Calculated properties

corundum (Al2O3), complex formed by a Hf-on-Al substitution and a Ge-on-Al substitution, charge +1, spin 1/2, about C3 symmetry, nucleus: Al with 6 O at 1.83 to 1.98 Å, 3.4 Å from the atom with the most spin, mean of 3 alike / r2SCAN on HSE06 geometries (remark: this charge is never the stable one) / quadrupole coupling eQVzz/h of ²⁷Al: 2.75 MHz / net spin on the atom (in its Voronoi cell): 0.002 electrons
shorted FeCAP made of (001)-oriented Pca21 Hf0.5Zr0.5O2 and (100)-oriented, oxygen-terminated RuO2 electrodes, 8 cation planes thick, ordered alloy, rutile RuO2 strained to fit the film, abrupt single-domain model, polarization counted from cubic fluorite, with 1 O removed for each outermost cation at its top interface, at the top electrode / r2SCAN+rVV10 (remark: this method missed its lab check; an electrode reconstructed; sensitive to spin; includes any change in the interface's bonding) / change in the electron barrier on polarization switching (pointing away from the electrode minus toward it): -0.14 eV / effective screening length: -0.013 Å
bare anatase TiO2(101), ordered monolayer of the carboxylic acid C12H22O2 (R-COOH → RCOO* + H*, R = undec-10-enyl, H* on a surface anion), 3.45 molecules per nm², 2 per cell / optB88-vdW on rev-vdW-DF2 geometries (remark: not checked against measurements) / reaction energy per molecule (from the uncoated surface and the gas, negative if favourable): -2.53 eV
single Nb adatom on suspended graphene with a 555-777 divacancy (3 pentagons, 3 heptagons) / RPBE on r2SCAN+rVV10 geometries (remark: the same calculation in r2SCAN+rVV10 missed its lab check) / binding energy (at its deepest site, against the free atom, positive if bound): 2.81 eV / energy relative to the free atom (at the transition state for passing through): 0.48 eV / energy relative to an adatom on the pristine sheet (at its deepest site): -2.09 eV / energy relative to an adatom on the pristine sheet (at the transition state for passing through): 1.21 eV
reaction AlH(Me-amd)* → Al(Me-amd)* + H* on Al/Ru-terminated RuAl(110), Me-amd: N,N'-dimethylacetamidinate / RPBE//rev-vdW-DF2 (remark: this method puts whole depositions too far uphill) / reaction energy (each species adsorbed separately): 0.13 eV
5-atom Zn cluster on CH3-terminated Si(111), with one CH3 per top-layer Si atom, prior to any reaction with the substrate / r2SCAN+rVV10 (remark: this method missed its lab check) / energy of the heaped or upright form less the flat-lying form: -0.46 eV
monoclinic HfO2, complex formed by the N interstitial and a Zr-on-Hf substitution, charge +2, spin 1/2, about C1 symmetry, nucleus: Hf with 7 O at 2.03 to 2.26 Å and 1 N at 2.93 Å, 2.93 Å from the atom with the most spin / DFT-HSE06 (remark: the isotropic part lacks core polarization) / isotropic ¹⁷⁷Hf hyperfine coupling a: 20.8 MHz / axial ¹⁷⁷Hf hyperfine coupling b (A∥ = a + 2b): 1.64 MHz
wurtzite AlN, complex formed by an Al vacancy and a S-on-N substitution, charge 0, spin 1, about Cs symmetry, nucleus: N with 3 Al at 1.88 to 1.89 Å, with the most spin, mean of 2 alike / DFT-HSE06 / net p spin on the atom (in its PAW sphere): 0.519 electrons
HfC (space group Fm-3m), Cl interstitial, another low-energy configuration, substitutional Cl on the C sublattice with the ejected C left off-lattice, Cl with 6 Hf and 6 C neighbors and 0.04 Å from the closest C site of the perfect crystal / PBEsol on rescaled r2SCAN geometries (remark: not checked against measurements) / relative energy (above r2SCAN's most stable site, which has Cl next to 6 Hf and 2 C, host C displaced off the lattice sites; without zero-point energy): -0.15 eV
Cd2Cu9Ca (space group P4/mbm), crystal structure from r2SCAN / LAK / product ρλ of resistivity and mean free path (constant mean free path, along a): 10.6 ×10⁻¹⁶ Ω m² / product ρλ of resistivity and mean free path (constant mean free path, along c): 13.1 ×10⁻¹⁶ Ω m² / product ρλ of resistivity and mean free path (constant mean free path, from the conductivity's mean over directions): 11.3 ×10⁻¹⁶ Ω m²
BeO (space group P63mc), wurtzite, uniaxial tension along [2-1-10], all other stress components relaxed / DFT-r2SCAN (remark: past the first instability in r2SCAN) / lowest phonon frequency (over a small supercell's wavevectors without the translations, negative if imaginary, at 22.5% tensile strain): -2.16 THz
monoclinic (P21/c) HfO2 with Y on 6.25% of the cation sites and Mo on 3.12% of the cation sites, stress-free, one quasi-random Hf29Y2MoO64 cell / r2SCAN+rVV10 / monoclinic angle: 99.2 degrees / volume per cation site: 34.49 Å³
N on O's site with added H near the interface of amorphous SiO2 on β-Ga2O3(-201), 3.1 Å into β-Ga2O3 from interface 1 / TASK (remark: one site in one model; a metastable level in HSE06; the passivant doesn't stay bonded at the defect; the same calculation in HSE06 missed its lab check) / transition level above valence band of β-Ga2O3 (+2/+1): 0.09 eV / transition level above valence band of β-Ga2O3 (+1/0): 0.19 eV
amorphous Si3N4 with 4.3 NH2 and 4.3 NH per nm², reaction N-H* + InMe3 → N-InMe2* + CH4 (first ligand exchange), cell area 1.16 nm² / HSE06-D3(BJ)//r2SCAN+rVV10 (remark: its edge-sharing tetrahedra may be unusually reactive; one patch of a glass that a learned potential made) / computed gap of the thin slab with its surface states (after the step, with any gaseous product gone): 4.22 eV / highest occupied level of the slab (after the step, with any gaseous product gone, relative to vacuum): -5.35 eV / lowest unoccupied level of the slab (after the step, with any gaseous product gone, relative to vacuum): -1.12 eV
clean copper (110) surface, ordered monolayer of the thiol C12H26S (R-SH → RS* + ½ H2, R = dodecyl), surface density 4.46 molecules per nm², 2 in each cell / r2SCAN+rVV10 on rev-vdW-DF2 geometries (remark: not checked against measurements; without the metal adatoms that real thiolates bind; a thicker slab binds a little more weakly) / reaction energy per molecule (from the uncoated surface and the gas, negative if favourable): -2.68 eV
Pt2Si (space group I4/mmm), free-standing 0.4 nm thick (001) film, 3 atomic layers, both faces Si-terminated / PBEsol on rescaled r2SCAN geometries (remark: this method missed its lab check on elements' work functions) / work function: 5.11 eV